Ga3P2As (space group #156), pressure: 4 GPa by HSE06@PBE => theoretical lowest direct bandgap 2.306 eV
NbTiS4 (space group P-6m2), +3.38% shear strain between [11-20] and [1-100] by r²SCAN+D3(BJ) => mean nearest-neighbour (NN) spacing 2.442 angstrom, minimum first-shell distance around Ti 2.421 angstrom, maximum distance from Ti to its first-shell neighbors 2.448 angstrom
Cs2HgS2 (space group #55), ε_biax = +1.2% in the (010) plane by PBEsol => harmonic mean of the directional hole effective masses 3.499 m_0, energy relative to the unstrained structure 0.739 meV atom⁻¹, avg. in-plane stress (+ = tension) 0.295 GPa
La2O3 (space group Pbcn) by r2SCAN => electron effective mass m* 1.65 m_0
ZrPtS4, 2D sheet, in-plane uniaxial ε = +1%, ⊥ shortest lattice translation by PBEsol => resulting in-plane strain in the transverse direction -0.112 %
TiMo (space group #12) by LDA => minimum first-shell distance around Ti 2.621 angstrom, maximum distance from Ti to its first-shell neighbors 3.310 angstrom
PbSi2CGe2 (space group P3m1), +0.8% biaxial strain in the (0001) plane by r²SCAN+rVV10 => atomic volume 19.0 Å3/atom
AgCuAu2Sn2 (space group Immm), +1% biaxial strain in the (010) plane by vdW-DF-cx (remark: doubtful: it relaxed to a cell whose proportions differ from the given one's by over 8%) => D(E) averaged from about 0.2 eV below to about 0.2 eV above EF 0.326 states/eV per atom, energy relative to the unstrained structure 1.308 meV atom⁻¹, avg. in-plane stress (+ = tension) 1.083 GPa